Simulation summary

Compound & Space group & Case & Functional & Remark & Result \\
\hline
tetragonal BaPtIrGe₂ (barium platinum iridium germanide) & #119 & - & rev-vdW-DF2 & - & average DOS within approximately ±0.4 eV of the Fermi level 0.435 states/eV per atom \\
D03 triiron silicide & - & Si-site Au (Au_{Si}), 1 out of 8 & optPBE-vdW & - & average DOS within approximately ±0.4 eV of the Fermi level 0.968 states/eV per atom; spin polarisation in the vicinity of the Fermi level -8.79 %; total spin magnetic moment of the cell 42.66 Bohr magnetons; highest spin moment of any atom 2.530 Bohr magnetons \\
tetragonal Mo-Ir-Ga compound MoIr₆Ga & #123 & - & DFT (PBEsol) & - & average DOS within approximately ±0.4 eV of the Fermi level 0.628 states/eV per atom; G_H 176.2 GPa; E_VRH 449.6 GPa; stiffness matrix element C11 610.1 GPa; stiffness matrix element C12 146.1 GPa; stiffness matrix element C13 240.7 GPa \\
orthorhombic Ba-Ag-Zn compound Ba₄AgZn₃ & #25 & neutral vacancy on the Ba sublattice (V_{Ba}) (next to 7 Zn), 32-atom host supercell & DFT (PBEsol) & doubtful: it relaxed to a cell whose proportions differ from the given one's by over 8% & average DOS within approximately ±0.4 eV of the Fermi level 0.915 states/eV per atom \\
cubic InGa₃Se₄ (indium gallium selenide) & #221 & - & HSE06 hybrid DFT & - & average DOS within approximately ±0.4 eV of the Fermi level 0.341 states/eV per atom; highest zone-center phonon frequency of the computed cell 166.3 cm^-1 \\
hexagonal Ce-Rh-Pb compound CeRhPb & #189 & neutral antisite Ce on the Rh sublattice (Ce_{Rh}) (next to 3 Ce and 6 Pb), 27-atom host supercell & DFT (PBEsol) & - & average DOS within approximately ±0.4 eV of the Fermi level 3.042 states/eV per atom; spin polarisation in the vicinity of the Fermi level 9.79 %; total spin magnetic moment of the cell 1.801 Bohr magnetons; highest spin moment of any atom 0.642 Bohr magnetons \\
trigonal SnSi₃ (tin silicide) & #156 & Sn-site As (As_{Sn}) (site 2 of 2), 1 out of 8 & HSE06 hybrid DFT & - & average DOS within approximately ±0.4 eV of the Fermi level 0.139 states/eV per atom \\
Zr5AgIn4 & P4/mmm & Ge substituting for In (site 1 of 2), 1 in 16 & r2SCAN meta-GGA & - & average DOS within approximately ±0.4 eV of the Fermi level 0.632 states/eV per atom \\
orthorhombic IrPdGe₂ (iridium palladium germanide) & #31 & neutral B interstitial defect (Bᵢ), 32-atom host supercell & rev-vdW-DF2 & - & average DOS within approximately ±0.4 eV of the Fermi level 0.307 states/eV per atom \\
tetragonal Sr-Ca-Cd-Al compound Sr₄CaCdAl₁₄ & #121 & - & TPSS & - & average DOS within approximately ±0.4 eV of the Fermi level 0.352 states/eV per atom \\
tetragonal Mg-Y-Cu compound MgY₂Cu₂ & #127 & Y-site Lu (Lu_{Y}), 12.5% Lu doping & DFT (PBEsol) & - & average DOS within approximately ±0.4 eV of the Fermi level 0.855 states/eV per atom \\
cubic Nb-Co compound NbCo₅ & #216 & neutral vacancy on the Co sublattice (V_{Co}) (6-fold site), 24-atom host supercell & HSE06 hybrid DFT & - & average DOS within approximately ±0.4 eV of the Fermi level 0.409 states/eV per atom; spin polarisation in the vicinity of the Fermi level -27.63 %; total spin magnetic moment of the cell 31.21 Bohr magnetons; highest spin moment of any atom 2.015 Bohr magnetons \\